compound, symmetry, functional, formation energy [eV/atom]
MnNiSb2, P-3m1, r2SCAN meta-GGA, -0.21